Compound, Space group, System, Theory, Remark, Result
tetragonal Ga₂Se₂Te, I4₁md, "(100) biaxial strain, ε = -0.5%", DD-PBE0, -, calculated band gap 2.6 eV
tetragonal Cr₄W, I4/m, -, DFT (r2SCAN), -, lattice constant a 6.497 Å; lattice constant c 2.910 Å; density 10.59 g/cm³; mean distance to the nearest neighbour 2.486 Å
tetragonal Co₃Fe₂NiPt₂, I4̄m2, -, PBEsol+DMFT, -, largest lasting moment of a d shell in the paramagnet 2.386 μB; largest instantaneous moment of a d shell 2.682 μB
hexagonal As₂Ba₃Sb, P6̄2m, "-3.6% equibiaxial strain in (101̄0), other strain components zero", DFT (PBEsol), -, "mean in-plane stress, positive in tension -3.133 GPa"
trigonal Cd₂SSe₃Zn₂, P3m1, -, PET-OMAD-S (machine-learned potential), -, bulk modulus 58 GPa
monoclinic HfO₈Ti₃, C2/m, -, DFT (r2SCAN), -, lattice constant a 9.285 Å; lattice constant b 6.059 Å; lattice constant c 4.660 Å; density 5.701 g/cm³; mean distance to the nearest neighbour 1.966 Å; β of the conventional cell 90.40 °
cubic Ba₂CrNbO₆, Fm3̄m, +0.8% [111] uniaxial strain, hybrid DFT (HSE06), not the ground state, largest spin moment on one atom 2.805 μB
Ti2Rh, I4/mmm, +3% uniaxial strain along [001], SevenNet-l3i5 (machine-learned potential), -, volume 16 Å³/atom
C12H12N2Se2, P-1, -, r2SCAN+D3(BJ), -, electron effective mass 2.00 m_e
cubic Cu₄IrTi, F4̄3m, -, DFT (PBEsol), -, density of states within about 0.2 eV of the Fermi level 0.786 states/eV per atom
tetragonal Al₃Cr₄Nb, P4/mmm, -, DFT (r2SCAN), without LO-TO splitting, highest zone-center phonon 321 cm-1
monoclinic BiBr₂SbSr₄, P2₁/m, -, hybrid DFT (HSE06), -, formation energy -1.6 eV/atom